DFT results

formula & system & theory & remark & result \\
\hline
Si dangling bond (three Si back-bonds) near the interface of SiO$_2$ on Si$_{0.75}$Ge$_{0.25}$(001) coherently strained to Si & 0.8 Å into the Si0.75Ge0.25 from interface 2, total charge 0, reaction: Si• + H2 → Si-H + H & r2SCAN + harmonic transition-state theory & one path at one site in one model; the released atom ends up bonded, not free; an end point may not be fully relaxed; only H's modes are counted; no tunnelling; the same calculation in HSE06 missed its lab check & hydrogen-to-deuterium isotope effect on the forward reaction rate at 125 °C 4.2; hydrogen-to-deuterium isotope effect on the forward reaction rate at 400 °C 2.7 \\
near-interface indium dangling bond (backed by two phosphorus atoms and one oxygen atom) in a stack of Al$_2$O$_3$ on indium-terminated InP(001) & 0.5 Å into the InP from interface 1, the upper cation-terminated (001) face of InP against Al2O3, total charge 0, reaction: In• + H2 → In-H + H & r2SCAN + harmonic transition-state theory & one path at one site in one model; the released atom ends up bonded, not free; only H's modes are counted; no tunnelling; not checked against measurements & hydrogen-to-deuterium isotope effect on the forward reaction rate at 125 °C 3.9; hydrogen-to-deuterium isotope effect on the forward reaction rate at 400 °C 2.7 \\
a Si dangling bond (backed by three C) near the interface of SiO2 on the polar faces of 4H-SiC & 0.8 Å into the 4H-SiC from interface 1, the Si face, (0001), of 4H-SiC against SiO2, total charge 0, reaction: Si• + H2 → Si-H + H & r2SCAN + harmonic transition-state theory & one path at one site in one model; the released atom ends up bonded, not free; only H's modes are counted; no tunnelling; the same calculation in HSE06 missed its lab check & hydrogen-to-deuterium isotope effect on the forward reaction rate at 125 °C 3.6; hydrogen-to-deuterium isotope effect on the forward reaction rate at 400 °C 2.6; KIE (k$_H$/k$_D$) of the reverse reaction at 125 °C 4.4; KIE (k$_H$/k$_D$) of the reverse reaction at 400 °C 2.4 \\
O vacancy in the vicinity of the a-InGaZnO$_4$/a-Al$_2$O$_3$ interface & 5.1 Å into the amorphous Al2O3 from interface 1, total charge +1, reaction: H in the O vacancy → the vacancy + H on a nearby anion & r2SCAN + harmonic transition-state theory & one path at one site in one model; only H's modes are counted; no tunnelling; not checked against measurements & hydrogen-to-deuterium isotope effect on the forward reaction rate at 125 °C 1.9; hydrogen-to-deuterium isotope effect on the forward reaction rate at 400 °C 1.6; KIE (k$_H$/k$_D$) of the reverse reaction at 125 °C 3.8; KIE (k$_H$/k$_D$) of the reverse reaction at 400 °C 2.3 \\
oxygen vacancy near the a-SiO$_2$/a-InGaZnO$_4$ interface (model 2) & 5.4 Å into the amorphous SiO2 from interface 1, total charge 0, reaction: Si-Si + NH3 → Si-NH2 + H-Si & r2SCAN + harmonic transition-state theory & one path at one site in one model; only H's modes are counted; no tunnelling; not checked against measurements & hydrogen-to-deuterium isotope effect on the forward reaction rate at 125 °C 4.0; hydrogen-to-deuterium isotope effect on the forward reaction rate at 400 °C 2.4; KIE (k$_H$/k$_D$) of the reverse reaction at 125 °C 2.1; KIE (k$_H$/k$_D$) of the reverse reaction at 400 °C 1.7 \\
HfO2/SiO2 on Si(110) & Si dangling bond (backed by three Si, a centre of the Pb family) near the interface, 0.9 Å into the Si from interface 1, the upper (110) face of Si against SiO2, total charge 0, reaction: Si• + H2 → Si-H + H & r2SCAN + harmonic transition-state theory & one path at one site in one model; the released atom ends up bonded, not free; only H's modes are counted; no tunnelling; the same calculation in HSE06 missed its lab check & hydrogen-to-deuterium isotope effect on the forward reaction rate at 125 °C 4.8; hydrogen-to-deuterium isotope effect on the forward reaction rate at 400 °C 2.9; KIE (k$_H$/k$_D$) of the reverse reaction at 125 °C 3.7; KIE (k$_H$/k$_D$) of the reverse reaction at 400 °C 2.1 \\
regular Al-O bond near the interface of Al2O3 on As-terminated In0.5Ga0.5As(001) & 1.0 Å into the amorphous Al2O3 from interface 1, the upper As-terminated (001) face of In0.5Ga0.5As against Al2O3, total charge 0, reaction: Al-O + H2O → Al-OH + H-O & r2SCAN + harmonic transition-state theory & one path at one site in one model; the bonds that change differ from those named; the reactants have a lower arrangement; only H's modes are counted; no tunnelling; not checked against measurements & hydrogen-to-deuterium isotope effect on the forward reaction rate at 125 °C 3.4; hydrogen-to-deuterium isotope effect on the forward reaction rate at 400 °C 2.3 \\
a Si dangling bond (backed by two Si and one Ge) near the interface of HfO2/SiO2 on Si0.75Ge0.25(001) strained to Si & 0.4 Å into the Si0.75Ge0.25 from interface 1, the upper (001) face of Si0.75Ge0.25 against SiO2, total charge 0, reaction: among the atoms of Si• + HF, a step that breaks Ge-Si, Hf-F and O-H and forms Si-F and Si-H & r2SCAN + harmonic transition-state theory & one path at one site in one model; a more direct path may be much lower; only H's modes are counted; no tunnelling; not checked against measurements & hydrogen-to-deuterium isotope effect on the forward reaction rate at 125 °C 5.3; hydrogen-to-deuterium isotope effect on the forward reaction rate at 400 °C 2.8; KIE (k$_H$/k$_D$) of the reverse reaction at 125 °C 2.3; KIE (k$_H$/k$_D$) of the reverse reaction at 400 °C 1.8 \\